Simulation summary

amorphous TiO2, one Ne atom, at one cell's lowest site, centred 2.27 Å from the nearest atom of the undisturbed glass, closest contact Ne to O 2.43 Å by r2SCAN+rVV10 (remark: not checked against measurements; a learned potential made the glass) → gas insertion energy E_ins (w.r.t. the free gas, negative for binding) 0.21 eV, zero-point correction to the dissolution energy 0.03 eV
Ti2N in P42/mnm, Pt on N's site by PBEsol on r2SCAN geometries (remark: not checked against measurements) → Pt impurity formation energy, referenced to bulk Pt and N2 6.91 eV
Ta2N in P-31m, interstitial F, most stable site, F next to 4 Ta and 3 N, F taken from F2 gas by RPBE on rescaled r2SCAN geometries (remark: not checked against measurements) → heat of solution without zero-point correction 0.31 eV, ΔE_sol (with r2SCAN ZPE correction) 0.38 eV
interstitial Sr in organosilicate glass (SiCOH) with CH2 making up a quarter of the inter-silicon bridges, net charge +2, Fermi energy at midgap, cell average over ground-state sites by HSE06 on r2SCAN geometries (remark: not checked against measurements; the glass is a bond-switching model) → incorporation energy relative to an isolated Sr atom -2.83 eV